{"compound": "KGeTe3(001) surface", "space_group": "P-1", "system": "thickness t = 19.6 Å", "method": "HSE06", "ionisation energy [eV]": 3.77}
{"compound": "Pt6PdSn", "space_group": "P4/mmm", "system": "neutral point defect V_Pt (next to 4 Pd and 8 Pt), 32-atom host supercell, chemical potentials taken from the elemental phases", "method": "HSE06", "remark": "doubtful: it includes the strain energy of another functional's geometry", "energy of formation [eV]": 1.68}
{"compound": "Zr4PtGa", "space_group": "I422", "system": "Ta substituting for Zr, 1 in 16", "method": "HSE06", "remark": "doubtful: the cells may differ in a second way, such as a distortion that only some of them made, so their differences needn't come from the stated change", "substitution energy E_sub [eV]": 0.61}
{"compound": "MgPtPd4(010) surface", "space_group": "Cmmm", "system": "thickness t = 17.4 Å", "method": "r2SCAN", "⟨d_NN⟩ [Å]": 2.738, "slab thickness d between the centres of the outermost atoms [Å]": 15.50, "min. internuclear distance [Å]": 2.720}
{"compound": "Ca2Rh3Ni", "space_group": "R-3m", "system": "point defect Pt_Ni, 1 in every 4 substituted", "method": "AM05", "N(E) within ~0.4 eV of E_F [states/eV per atom]": 0.943}
{"compound": "TaW4Mo4", "system": "(100) film, slab thickness of about 10 Å, indexed in the ordered cell, Mo atoms nearest the surface replaced with Nb", "method": "r2SCAN", "electron work function [eV]": 4.03}
{"compound": "Sn2ZnO3", "space_group": "Pmn21", "method": "WC", "remark": "doubtful: it includes the strain energy of another functional's geometry", "E_form [eV atom⁻¹]": -1.20}
{"compound": "Pt2Pd8Sn", "space_group": "P-1", "method": "r2SCAN+SOC", "N(E) within ~0.4 eV of E_F [states/eV per atom]": 1.065}
{"compound": "Cu3Au-type ZrPt3(111) surface", "system": "thickness t = 9.2 Å", "method": "PBEsol", "remark": "doubtful", "N(E) within ~0.2 eV of E_F [states/eV per atom]": 0.484}
{"compound": "Hf5Pt3", "space_group": "I4/mcm", "system": "neutral point defect V_Hf (15-fold site), simulation box of 32 atoms", "method": "mBEEF", "N(E) within ~0.4 eV of E_F [states/eV per atom]": 0.946}
{"compound": "YScAu2Ga2", "space_group": "P-3m1", "system": "(11-20) surface, 6.6 Å film", "method": "HSE06", "remark": "doubtful: it includes the strain energy of another functional's geometry", "surface formation energy [J/m2]": 1.56}
{"compound": "famatinite Cu3SbS4", "space_group": "I-42m", "system": "point defect Au_Sb, 1 in every 4 substituted", "method": "vdW-DF3-opt2", "remark": "doubtful: it includes the strain energy of another functional's geometry", "substitution energy E_sub [eV]": 0.86}
{"compound": "Pb3Sn2S5", "space_group": "C2/m", "system": "(100) surface, 10.6 Å film", "method": "r2SCAN", "ionisation energy [eV]": 5.05}
{"compound": "LaIr2GeSi(100) surface", "space_group": "I4mm", "system": "thickness t = 12.4 Å", "method": "r2SCAN+SOC", "remark": "doubtful: it includes the strain energy of another functional's geometry", "surface formation energy [J/m2]": 1.60}
{"compound": "MgLa2HfO6", "system": "(11-20) film, about 11 Å thick", "method": "PBEsol", "computed smallest valence-to-conduction band gap at the same k-point [eV]": 3.880}
{"compound": "Ba7Sr4Ca(10-10) surface", "space_group": "P-3m1", "system": "thickness t = 5.8 Å", "method": "LDA", "remark": "doubtful: it includes the strain energy of another functional's geometry", "surface formation energy [J/m2]": 0.66}
{"compound": "SrLaPSe", "space_group": "R3m", "system": "neutral point defect Se_P, 28-atom host supercell, chemical potentials taken from the elemental phases", "method": "PBEsol+D3(BJ)", "remark": "doubtful: it includes the strain energy of another functional's geometry", "energy of formation [eV]": -1.55}
{"compound": "TaAu4", "space_group": "C2/m", "system": "point defect Cr_Ta, 1 in every 6 substituted", "method": "PET-OMat-S (machine-learned potential)", "substitution energy E_sub [eV]": -0.32}
{"compound": "Y2Au2Si3", "space_group": "P21/m", "system": "neutral point defect V_Si (3-fold site), simulation box of 28 atoms", "method": "r2SCAN", "N(E) within ~0.4 eV of E_F [states/eV per atom]": 0.293}
{"compound": "Lu2FeS4", "space_group": "Fd-3m", "system": "Se substituting for S, 1 in 16", "method": "HSE06", "N(E) within ~0.4 eV of E_F [states/eV per atom]": 0.000, "net spin magnetic moment per cell [μB]": 16, "maximum spin magnetic moment on a single atom [μB]": 3.632}
{"compound": "RbBe4As3", "space_group": "P4/mmm", "system": "neutral point defect V_Rb, 32-atom host supercell, chemical potentials taken from the elemental phases", "method": "PBEsol", "energy of formation [eV]": 1.84}
{"compound": "SnGeSi4", "space_group": "Pm", "system": "point defect Ga_Si (site 4 of 8), 1 in every 16 substituted", "method": "r2SCAN+rVV10", "remark": "doubtful", "substitution energy E_sub [eV]": -0.13}
{"compound": "La2Au6Al", "space_group": "P-3m1", "system": "neutral Au-on-La antisite, 27-atom cell", "method": "r2SCAN", "greatest distance moved by any host atom [Å]": 0.176}
{"compound": "Cr23C6", "space_group": "Fm-3m", "system": "point defect Sc_Cr (12-fold site), 1 in every 23 substituted", "method": "LDA", "N(E) within ~0.4 eV of E_F [states/eV per atom]": 0.844}